Formula	Symmetry	System	Theory	Result
Th3P4-type La3S4	-	-	r2SCAN	phonon-limited resistivity at 300 K along the best direction in r2SCAN, with any correction for spin-orbit coupling 356.55 μΩ cm
YNiGa4	Cmcm, orthorhombic	-	r2SCAN	phonon-limited resistivity at 300 K along the best direction in r2SCAN, with any correction for spin-orbit coupling 16.06 μΩ cm
Y3As2S	Immm, orthorhombic	-	r2SCAN	phonon-limited resistivity at 300 K along the best direction in r2SCAN, with any correction for spin-orbit coupling 16.24 μΩ cm
Zr6ON2	Pnnm	-	r2SCAN	phonon-limited resistivity at 300 K along the best direction in r2SCAN, with any correction for spin-orbit coupling 115.29 μΩ cm
β-MoB2	R-3m, rhombohedral	-	r2SCAN	phonon-limited resistivity at 300 K along the best direction in r2SCAN, with any correction for spin-orbit coupling 6.47 μΩ cm
Sr3Cu2Si3	Cmcm, orthorhombic	-	r2SCAN	phonon-limited resistivity at 300 K along the best direction in r2SCAN, with any correction for spin-orbit coupling 35.43 μΩ cm; product of density and phonon-limited resistivity at 300 K 321.2 μΩ cm g/cm³
Sc5Pd2	Cccm	-	r2SCAN	phonon-limited resistivity at 300 K along the best direction in r2SCAN, with any correction for spin-orbit coupling 82.74 μΩ cm
Sr3Zn3Al	Cmcm, orthorhombic	spin-orbit: if heavy	r2SCAN	phonon-limited resistivity at 300 K along the best direction in r2SCAN, with any correction for spin-orbit coupling 35.17 μΩ cm; ratio of the highest to the lowest resistivity by direction in r2SCAN, with any correction for spin-orbit coupling 4.26; phonon-limited resistivity at 77 K by Ziman's formula 11.76 μΩ cm; rise of the phonon-limited resistivity with temperature at 300 K in r2SCAN, with any correction for spin-orbit coupling 0.348 % per K; Drude lifetime of the electrons at 300 K in r2SCAN, with any correction for spin-orbit coupling 9.9 fs; plasma energy in r2SCAN, with any correction for spin-orbit coupling 2.88 eV
PdAl	P213	-	r2SCAN	phonon-limited resistivity at 300 K along the best direction in r2SCAN, with any correction for spin-orbit coupling 13.36 μΩ cm
TiMoNi6	Pmm2	-	r2SCAN	phonon-limited resistivity at 300 K along the best direction in r2SCAN, with any correction for spin-orbit coupling 23.13 μΩ cm
ScNi2Ge	Fm-3m, cubic	spin-orbit: if heavy	r2SCAN	phonon-limited resistivity at 300 K along the best direction in r2SCAN, with any correction for spin-orbit coupling 97.61 μΩ cm; ratio of the highest to the lowest resistivity by direction in r2SCAN, with any correction for spin-orbit coupling 1.00; phonon-limited resistivity at 77 K by Ziman's formula in r2SCAN, with any correction for spin-orbit coupling 21.75 μΩ cm; rise of the phonon-limited resistivity with temperature at 300 K in r2SCAN, with any correction for spin-orbit coupling 0.341 % per K; Drude lifetime of the electrons at 300 K in r2SCAN, with any correction for spin-orbit coupling 3.2 fs; plasma energy in r2SCAN, with any correction for spin-orbit coupling 3.95 eV
A15 V3As	-	-	r2SCAN	phonon-limited resistivity at 300 K along the best direction in r2SCAN, with any correction for spin-orbit coupling 75.23 μΩ cm
L12 Ni3Si	-	spin-orbit: if heavy	r2SCAN	phonon-limited resistivity at 300 K along the best direction in r2SCAN, with any correction for spin-orbit coupling 36.36 μΩ cm; ratio of the highest to the lowest resistivity by direction in r2SCAN, with any correction for spin-orbit coupling 1.00; phonon-limited resistivity at 77 K by Ziman's formula in r2SCAN, with any correction for spin-orbit coupling 5.07 μΩ cm; rise of the phonon-limited resistivity with temperature at 300 K in r2SCAN, with any correction for spin-orbit coupling 0.375 % per K; Drude lifetime of the electrons at 300 K in r2SCAN, with any correction for spin-orbit coupling 34.7 fs; plasma energy in r2SCAN, with any correction for spin-orbit coupling 1.97 eV
Ca3LaIn4	R-3m, rhombohedral	-	r2SCAN	phonon-limited resistivity at 300 K along the best direction in r2SCAN, with any correction for spin-orbit coupling 34.17 μΩ cm
Zr4NiGe	I422, tetragonal	-	r2SCAN	phonon-limited resistivity at 300 K along the best direction in r2SCAN, with any correction for spin-orbit coupling 72.52 μΩ cm
A15 Mo3Al	-	-	r2SCAN	phonon-limited resistivity at 300 K along the best direction in r2SCAN, with any correction for spin-orbit coupling 21.40 μΩ cm